Computed values

Sn2Cd3S2Se3 [#160], on the lattice of Sn2Ge3S2Se3 by AM05 => density of states within about 0.2 eV of the Fermi level 0.087 states/eV per atom
CoCu3Al6 [#156], -1.5% uniaxial strain along [1-100], other dimensions held by SG4 => density of states within about 0.2 eV of the Fermi level 0.193 states/eV per atom
Sr2MgPd4Sb3 [#115], +2.4% biaxial strain in the (100) plane by LDA => density of states within about 0.2 eV of the Fermi level 0.444 states/eV per atom
HfZr3N4 [#12], +1.5% uniaxial strain along [100], other dimensions held by r²SCAN => density of states within about 0.2 eV of the Fermi level 0.311 states/eV per atom, energy relative to the unstrained cell 3.526 meV/atom, uniaxial stress, positive in tension 6.494 GPa
NbRh5 [#65], -2.4% biaxial strain in the (010) plane by r²SCAN => density of states within about 0.2 eV of the Fermi level 0.783 states/eV per atom, energy relative to the unstrained cell 24.33 meV/atom, mean in-plane stress, positive in tension -11.40 GPa
CsCl-type zinc oxide by WC => density of states within about 0.2 eV of the Fermi level 0.275 states/eV per atom, mean Fermi velocity 1.471 10⁵ m/s
HfWMn4 [F-43m], +1.5% uniaxial strain along [111] by OFR2 (remark: doubtful: the average over energy may be far from the value at the Fermi level itself, and can even change the other way) => density of states within about 0.2 eV of the Fermi level 1.565 states/eV per atom
La2Au2AlInGa4 [#25] by WC => density of states within about 0.2 eV of the Fermi level 0.274 states/eV per atom
IrCu3Al3 [R3m] by SOGGA => density of states within about 0.2 eV of the Fermi level 0.380 states/eV per atom
Ru3CoNiAl5 [#99], at 12 GPa by r2SCAN+rVV10 => density of states within about 0.2 eV of the Fermi level 0.479 states/eV per atom
NiAgSn2 [#11] by v2-sregTM => density of states within about 0.2 eV of the Fermi level 0.368 states/eV per atom
La2P [#139], -2.25% biaxial strain in the (001) plane, other dimensions held by LDA => density of states within about 0.2 eV of the Fermi level 1.118 states/eV per atom, energy relative to the unstrained cell 14.06 meV/atom, mean in-plane stress, positive in tension -4.143 GPa
Mn2Fe5Pt3 [P2/m], on the lattice of Mn2Fe5Ni3 by PBEsol (remark: doubtful) => density of states within about 0.2 eV of the Fermi level 1.254 states/eV per atom, spin polarisation near the Fermi level -7.39 %, largest spin moment on one atom 1.746 μB
ScIr2Hf [#225] by optB88-vdW => density of states within about 0.2 eV of the Fermi level 0.765 states/eV per atom, mean Fermi velocity 4.909 10⁵ m/s
HfZrSnSe6 [#156], at 1 GPa by SCAN => density of states within about 0.2 eV of the Fermi level 0.355 states/eV per atom
Ti4Se3Te5, sheet by r²SCAN => density of states within about 0.2 eV of the Fermi level 0.364 states/eV per atom
Ti3Si4Ge2 [C2] by SCAN+rVV10 => density of states within about 0.2 eV of the Fermi level 0.389 states/eV per atom
VSnS2Se2 [#164], on the lattice of NbSnS2Se2 by vdW-DF-cx => density of states within about 0.2 eV of the Fermi level 0.305 states/eV per atom, spin polarisation near the Fermi level 84.50 %, largest spin moment on one atom 1.242 μB
MnPt2Ga [#225] by AM05 => density of states within about 0.2 eV of the Fermi level 0.515 states/eV per atom, mean Fermi velocity 6.260 10⁵ m/s, spin polarisation near the Fermi level -18.17 %, largest spin moment on one atom 3.737 μB
HfTi3Si4 [Pmmm], -3% uniaxial strain along [100] by LDA => density of states within about 0.2 eV of the Fermi level 0.592 states/eV per atom
RhSn2 [#225] by HSE06 => density of states within about 0.2 eV of the Fermi level 0.296 states/eV per atom, mean Fermi velocity 10.88 10⁵ m/s
PdFeO2 [#166] by HSE06 (remark: doubtful: the run may have ended in a false, metastable or unconverged electronic or spin state) => density of states within about 0.2 eV of the Fermi level 0.074 states/eV per atom, spin polarisation near the Fermi level -20.42 %
Rb3N [#221] by r²SCAN => density of states within about 0.2 eV of the Fermi level 1.492 states/eV per atom, mean Fermi velocity 1.669 10⁵ m/s
Ca2PbBiO6 [#146] by LDA => density of states within about 0.2 eV of the Fermi level 0.207 states/eV per atom
RuSn2 [#225] by PBEsol => density of states within about 0.2 eV of the Fermi level 0.822 states/eV per atom, mean Fermi velocity 5.093 10⁵ m/s, shear modulus (Hill average) 28.74 GPa, Young's modulus (Hill average) 79.76 GPa, elastic constant C11 159.8 GPa, elastic constant C12 97.70 GPa
Ni5GaSe2 [I4/mmm], -3% biaxial strain in the (001) plane, other dimensions held by HSE06 => density of states within about 0.2 eV of the Fermi level 0.261 states/eV per atom
Cu4AuSn [#5] by PBEsol => density of states within about 0.2 eV of the Fermi level 0.263 states/eV per atom
Hf4N3 [#166], -3% biaxial strain in the (0001) plane by TM => density of states within about 0.2 eV of the Fermi level 0.443 states/eV per atom
LaOs2Hg2C [#123] by PBEsol => density of states within about 0.2 eV of the Fermi level 0.677 states/eV per atom
Ti3Co3Si2Ge [#174] by PBEsol => density of states within about 0.2 eV of the Fermi level 0.765 states/eV per atom
ZrMo2Se4Te2 [#8], -1.5% biaxial strain in the (010) plane by rVV10 => density of states within about 0.2 eV of the Fermi level 0.525 states/eV per atom, energy relative to the unstrained cell 1.997 meV/atom, mean in-plane stress, positive in tension -0.832 GPa
Pt7Al [Fm-3m] by HSE06 => density of states within about 0.2 eV of the Fermi level 1.072 states/eV per atom